Simulation summary

According to transition-state theory on optB88-vdW//r2SCAN+rVV10, Mo(CO)6 adsorbed on α-cristobalite SiO2(101) surface with 4.9 NH2 groups per nm² (surface cell area 1.63 nm²) (remark: not checked against measurements; the slab has a lower form; the surface is metastable, as it has a lower form) has an Arrhenius activation energy Ea,des for desorption of the intact molecule, T = 250 °C of 0.51 eV, a log10(k_des/s⁻¹) for molecular desorption at 150 °C of 10.5, a log10(k_des/s⁻¹) for molecular desorption at 250 °C of 11.7, a log10(k_des/s⁻¹) for molecular desorption at 350 °C of 12.5 and a log10(k_des/s⁻¹) for molecular desorption at 450 °C of 13.0.

At the rev-vdW-DF2//r2SCAN+rVV10 level, SiH3(NSi2H6) adsorbed on a full inhibitor layer of aniline (bound by aniline → C6H6N* + ½ H2; 2.7 per nm²), less one molecule per cell, on clean tungsten (110) surface (surface cell area 1.48 nm²) (remark: not checked against measurements) shows a non-dissociative adsorption energy (negative if bound) of -3.28 eV.

According to r2SCAN+rVV10, the reaction Mo(CO)2(NO)* + H2 → Mo(CO)(NO)(H2)* + CO on TiN(111), with a full layer of O in the places of the next N, and H on one O in three, carrying the product of O-H* + Mo(MeCp)(CO)2(NO) → O-Mo(CO)2(NO)* + MeCpH (surface cell area 0.93 nm²) (remark: not checked against measurements; a higher saddle may lie on the way) has a reaction barrier from the adsorbed state of 1.53 eV and a transition-state level, with the zero of energy at the separated reactants of 1.42 eV.

According to transition-state theory on optB88-vdW//r2SCAN+rVV10, HfCl4 adsorbed on a full inhibitor layer of butanethiol (bound by BuSH → C4H9S* + ½ H2; 5.7 per nm²), less one molecule per cell, on Ru(0001)-(2×2)-O (0.25 ML, hcp sites) (surface cell area 1.76 nm²) (remark: not checked against measurements; the reference layer relaxed to a lower form; with estimated vibrations) has a log10(k_des/s⁻¹) for molecular desorption at 150 °C of 11.7 and a log10(k_des/s⁻¹) for molecular desorption at 250 °C of 12.7.

At the transition-state theory on optB88-vdW//r2SCAN+rVV10 level, the reaction Mo(cht)(CO)3 → C10H7MoO3* + H* (by C-H scission, on the surface's metal atoms; Mo(cht)(CO)3 = tricarbonyl(cycloheptatriene)molybdenum) on distorted cubic TaN(100), bare (10 Pa gas pressure, 1.54 nm² cell) (remark: r2SCAN+rVV10 missed its lab check on sticking probabilities; a structure isn't fully relaxed; its electronic state is in doubt; the adsorbed molecule has a nearly broken bond; the ideal slab's distortion is peculiar to this cell) shows an Arrhenius activation energy for reaction from the adsorbed state (250 °C) of 0.86 eV and a log10 of the forward rate constant from the adsorbed state (s⁻¹) at 250 °C of 5.1.

According to transition-state theory on ωB97M-V//r2SCAN+rVV10, tris(cyclopentadienyl)lanthanum adsorbed on a full inhibitor layer of butanethiol (bound by BuSH + OH* → C4H9S* + H2O; 3.3 per nm²), less one molecule per cell, on a-HfO2 (6.7 OH/nm²) (surface cell area 1.19 nm²) (remark: not checked against measurements; one patch of a glass that a learned potential made; with estimated vibrations) has an Arrhenius activation energy Ea,des for desorption of the intact molecule, T = 250 °C of 1.64 eV, a log10(k_des/s⁻¹) for molecular desorption at 150 °C of -0.4, a log10(k_des/s⁻¹) for molecular desorption at 250 °C of 3.4 and a log10(k_des/s⁻¹) for molecular desorption at 350 °C of 5.9.

According to rev-vdW-DF2//r2SCAN+rVV10, dicarbonyl(cyclopentadienyl)cobalt adsorbed on a full inhibitor layer of butanethiol (bound by BuSH → C4H9S* + ½ H2; 6.1 per nm²), less one molecule per cell, on clean copper (111) surface (surface cell area 1.48 nm²) (remark: not checked against measurements) has a non-dissociative adsorption energy (negative if bound) of -0.41 eV.

At the r2SCAN+rVV10 level, H2 adsorbed on amorphous WO3 with 4.1 OH per nm² (a model of tungsten's native oxide), carrying the product of O-H* + Ru(dmbd)(CO)3 → O-Ru(CO)3(dmbd·H)* (1.46 nm² cell) (remark: one patch of a glass that a learned potential made) shows a Δμ per cell on adsorption (positive for positive end outward) of -0.03 e Å, a ZPE correction to the adsorption energy of 0.06 eV and a harmonic adsorption entropy at 250 °C and 1 bar of -79 J/(mol K).

At the r2SCAN+rVV10 level, the reaction BuSH → SH* + C4H9* (BuSH = butanethiol) on bare NiAl(110) (0.92 nm² cell) shows a net Bader charge of the reacting Ni atom at the TS of -1.32 e, a net Bader charge of the reacting C atom at the TS of -0.06 e and a net Bader charge of the reacting S atom at the TS of -0.49 e.

According to transition-state theory on ωB97M-V//r2SCAN+rVV10, the reaction Ru(tmm)(CO)3 → Ru(tmm)(CO)2* + CO (Ru(tmm)(CO)3 = tricarbonyl(trimethylenemethane)ruthenium) at a full inhibitor layer of (dimethylamino)trimethylsilane (bound by SiMe3(NMe2) → SiC4H12N* + CH3*; 0.9 per nm²) on bare amorphous Al2O3 substrate (10 Pa gas pressure, 1.11 nm² cell) (remark: not checked against measurements; an unconfirmed saddle; one patch of a glass that a learned potential made; the separated products may be too high; with estimated vibrations) has a log10 of the site-normalised net rate (s⁻¹) at 150 °C, parallel reactions not considered of -7.2, a log10 of the site-normalised net rate (s⁻¹) at 250 °C, parallel reactions not considered of -5.9 and a log10 of the site-normalised net rate (s⁻¹) at 350 °C, parallel reactions not considered of -5.1.

At the transition-state theory on optB88-vdW//r2SCAN+rVV10 level, the reaction InCp → C5H4In* + H* (by C-H scission; InCp = (cyclopentadienyl)indium) at a full inhibitor layer of butanethiol (bound by BuSH → C4H9S* + ½ H2; 5.9 per nm²), less one molecule per cell, on clean molybdenum (110) surface (10 Pa gas pressure, 1.54 nm² cell) (remark: not checked against measurements; assumes that the H is carried off; from a constrained structure, not a true saddle; the top may be a constrained point on the way into the layer; with estimated vibrations) shows a log10 of the site-normalised net rate (s⁻¹) at 150 °C, parallel reactions not considered of -4.0, a log10 of the site-normalised net rate (s⁻¹) at 250 °C, parallel reactions not considered of -3.3 and a log10 of the site-normalised net rate (s⁻¹) at 350 °C, parallel reactions not considered of -2.8.

According to r2SCAN+rVV10, H2 adsorbed on AlN(0001), with NH2 on three in four of the top Al atoms and NH3 on the rest, carrying the product of Mo(PhEt)2 → Mo(PhEt)* + PhEt (surface cell area 1.00 nm²) (remark: not checked against measurements; its electronic state is in doubt; the polar slab has an unscreened field; the precursor's own reaction is doubtful) has a non-dissociative adsorption energy (negative if bound) of -0.08 eV.